First-principles data

Within r2SCAN, F solute atom in the Σ7 (321)/[-111] symmetric tilt GB in face-centred cubic Rh (solute concentration at the boundary of 1 atom/0.81 nm²) (remark: this method missed its lab check) is found to have an energy change on moving the solute from a substitutional site in bulk Rh to the most stable segregation site of -1.40 eV.